Computed values

With DFT-r2SCAN, we obtain for rhombohedral AgZn2Ga (R3m) a silver 4d density of states at the Fermi energy per eV per silver atom of 0.043, a zinc 3d density of states at the Fermi energy per eV per zinc atom of 0.007, a gallium 4s density of states at the Fermi energy per eV per gallium atom of 0.096 and a gallium 4p density of states at the Fermi energy per eV per gallium atom of 0.27.

Calculations on Y6RhTe2 (Pnma) with r²SCAN+rVV10 yield an yttrium 4d density of states at the Fermi energy per eV per yttrium atom of 0.65, a rhodium 4d density of states at the Fermi energy per eV per rhodium atom of 0.17, a tellurium 5s density of states at the Fermi energy per eV per tellurium atom of 0.008 and a tellurium 5p density of states at the Fermi energy per eV per tellurium atom of 0.044.

Calculations on tetragonal NbV2Ga (P4/mmm) with DFT-r2SCAN yield a niobium 4d density of states at the Fermi energy per eV per niobium atom of 0.37, a vanadium 3d density of states at the Fermi energy per eV per vanadium atom of 0.28, a gallium 4s density of states at the Fermi energy per eV per gallium atom of 0.002 and a gallium 4p density of states at the Fermi energy per eV per gallium atom of 0.030.

With DFT-r2SCAN, we obtain for Y3RhPt2Ga2Sn (Amm2) a tin 5p density of states at the Fermi energy per eV per tin atom of 0.54.

With DFT-r2SCAN, we obtain for orthorhombic YSn (Cmcm) an yttrium 4d density of states at the Fermi energy per eV per yttrium atom of 0.76, a tin 5s density of states at the Fermi energy per eV per tin atom of 0.005 and a tin 5p density of states at the Fermi energy per eV per tin atom of 0.25.

With DFT-r2SCAN, we obtain for Eu3Sc2O7 (Cmc21) a europium 5d density of states at the Fermi energy per eV per europium atom of 0.023, a europium 4f density of states at the Fermi energy per eV per europium atom of 3.63, a scandium 3d density of states at the Fermi energy per eV per scandium atom of 0.022 and an oxygen 2p density of states at the Fermi energy per eV per oxygen atom of 0.088.

With DFT-r2SCAN, we obtain for monoclinic ordered PdSn0.25Ge0.75 (Pm) a palladium 4d density of states at the Fermi energy per eV per palladium atom of 0.17, a tin 5s density of states at the Fermi energy per eV per tin atom of 0.064, a tin 5p density of states at the Fermi energy per eV per tin atom of 0.26, a germanium 4s density of states at the Fermi energy per eV per germanium atom of 0.084 and a germanium 4p density of states at the Fermi energy per eV per germanium atom of 0.27.

Calculations on Zr3C2As (P63/mmc) with DFT-r2SCAN yield a zirconium 4d density of states at the Fermi energy per eV per zirconium atom of 0.46, a carbon 2p density of states at the Fermi energy per eV per carbon atom of 0.10, an arsenic 4s density of states at the Fermi energy per eV per arsenic atom of 0.011 and an arsenic 4p density of states at the Fermi energy per eV per arsenic atom of 0.31.

With DFT-r2SCAN, we obtain for tetragonal Pd7InS2 (I4/mmm) a palladium 4d density of states at the Fermi energy per eV per palladium atom of 0.52, an indium 5s density of states at the Fermi energy per eV per indium atom of 0.086, an indium 5p density of states at the Fermi energy per eV per indium atom of 0.091 and a sulfur 3p density of states at the Fermi energy per eV per sulfur atom of 0.78.

Calculations on Sc6GaS5 (C2/m) with DFT-r2SCAN yield a scandium 3d density of states at the Fermi energy per eV per scandium atom of 0.66, a gallium 4s density of states at the Fermi energy per eV per gallium atom of 0.004, a gallium 4p density of states at the Fermi energy per eV per gallium atom of 0.21 and a sulfur 3p density of states at the Fermi energy per eV per sulfur atom of 0.058.

With DFT-r2SCAN, we obtain for hexagonal MgAg2In (P6_3/mmc) a silver 4d density of states at the Fermi energy per eV per silver atom of 0.039, an indium 5s density of states at the Fermi energy per eV per indium atom of 0.064 and an indium 5p density of states at the Fermi energy per eV per indium atom of 0.54.

With DFT-r2SCAN, we obtain for tetragonal La3CuAg2 (P4/mmm) a lanthanum 5d density of states at the Fermi energy per eV per lanthanum atom of 1.02, a lanthanum 4f density of states at the Fermi energy per eV per lanthanum atom of 0.12, a copper 3d density of states at the Fermi energy per eV per copper atom of 0.13 and a silver 4d density of states at the Fermi energy per eV per silver atom of 0.063.

With r²SCAN+U, we obtain for Ni2PdNpO8 (Cmmm) a nickel 3d density of states at the Fermi energy per eV per nickel atom of 0.17, a palladium 4d density of states at the Fermi energy per eV per palladium atom of 0.088, a neptunium 6d density of states at the Fermi energy per eV per neptunium atom of 0.008, a neptunium 5f density of states at the Fermi energy per eV per neptunium atom of 0.13 and an oxygen 2p density of states at the Fermi energy per eV per oxygen atom of 0.15.

With DFT-r2SCAN, we obtain for cubic MgRhCuZn (F-43m) a rhodium 4d density of states at the Fermi energy per eV per rhodium atom of 0.53, a copper 3d density of states at the Fermi energy per eV per copper atom of 0.12 and a zinc 3d density of states at the Fermi energy per eV per zinc atom of 0.011.

With DFT-r2SCAN, we obtain for orthorhombic Ni7Ge4 (Imm2) a nickel 3d density of states at the Fermi energy per eV per nickel atom of 0.59, a germanium 4s density of states at the Fermi energy per eV per germanium atom of 0.036 and a germanium 4p density of states at the Fermi energy per eV per germanium atom of 0.28.

With DFT-r2SCAN, we obtain for monoclinic Sc4NSe2S (P2/m) a scandium 3d density of states at the Fermi energy per eV per scandium atom of 0.68, a nitrogen 2p density of states at the Fermi energy per eV per nitrogen atom of 0.043, a selenium 4p density of states at the Fermi energy per eV per selenium atom of 0.075 and a sulfur 3p density of states at the Fermi energy per eV per sulfur atom of 0.040.